Simulation summary

Ag5 Bi1 Mg4 [P4/mmm]
functional: DFT-HSE06
remark: doubtful: it includes the strain energy of another functional's geometry
formation energy from the elements: -0.16 eV atom⁻¹